Calculated properties

With rev-vdW-DF2//r²SCAN+rVV10, we obtain for the reaction OH(surface) + HBr(g) → Br(surface) + H2O(g) on SrO-terminated tetragonal SrTiO₃(001), hydroxylated and reconstructed, with bridging OH (two Sr each) and lattice OH, and Br in place of 6.6 OH per nm² (lateral cell area of 1.21 nm²) (remark: not checked against measurements; a rebuilt layer, which a real surface needn't reach) an integral reaction energy at this coverage, averaged from zero coverage of -0.65 eV and an average reaction energy from 5.0 per nm² to this coverage of -0.26 eV. Calculations on the reaction I(g) → I(surface) on initially clean Ge(100)-p(2×2) with buckled dimers after adsorption of 4.7 I atoms per nm² (lateral cell area of 1.28 nm²) with r²SCAN+rVV10 (remark: this method missed its lab check on metals) yield an integral reaction energy at this coverage, averaged from zero coverage of -2.69 eV. With r²SCAN+rVV10, we obtain for the reaction 1/2 I2(g) → I(surface) on initially clean Si(100)-p(2×2) with buckled dimers after adsorption of 13.5 I atoms per nm² (lateral cell area of 1.18 nm²) (remark: this method missed its lab check on metals; a rebuilt layer, which a real surface needn't reach) an integral reaction energy at this coverage, averaged from zero coverage of -1.05 eV and an average reaction energy from 10.2 per nm² to this coverage of -0.27 eV. Calculations on the reaction F(g) → F(surface) on W(100) slab, initially bare, with F surface coverage of 30.0 atoms per square nanometre (lateral cell area of 0.80 nm²) with r²SCAN+rVV10 (remark: this method missed its lab check; a rebuilt layer, which a real surface needn't reach; r2SCAN+rVV10's magnetism here may be an artefact) yield an integral reaction energy at this coverage, averaged from zero coverage of -4.70 eV. With RPBE//r²SCAN+rVV10, we obtain for the reaction HCl(g) → Cl(surface) + 1/2 H2(g) on Rh(111) slab, initially bare, with Cl surface coverage of 12.1 atoms per square nanometre (lateral cell area of 0.75 nm²) (remark: r2SCAN+rVV10 missed its lab check; a rebuilt layer, which a real surface needn't reach; r2SCAN+rVV10's magnetism here may be an artefact) an integral reaction energy at this coverage, averaged from zero coverage of -0.04 eV. Calculations on the reaction HCl(g) → HCl(surface, split or whole) on AlN(0001) (0.75 ML NH₂ and 0.25 ML NH₃ filling the Al top sites) + 2.0 HCl adsorbed per nm² (lateral cell area of 1.00 nm²) with HSE06//r²SCAN+rVV10 (remark: not checked against measurements; a rebuilt layer, which a real surface needn't reach; the polar slab has an unscreened field) yield an integral reaction energy at this coverage, averaged from zero coverage of -1.39 eV and an average reaction energy from 1.0 per nm² to this coverage of -1.43 eV. Calculations on the reaction 1/2 O2(g) → O(surface) on initially bare Ir(100), after adsorbing 20.4 O per nm² (1.18 nm² cell) with RPBE//r²SCAN+rVV10 (remark: r2SCAN+rVV10 missed its lab check; a rebuilt layer, which a real surface needn't reach; r2SCAN+rVV10's magnetism here may be an artefact; this coverage is unstable against its neighbours, or a lower structure was missed) yield an integral reaction energy at this coverage, averaged from zero coverage of -0.86 eV and an average reaction energy from 13.6 per nm² to this coverage of -0.05 eV.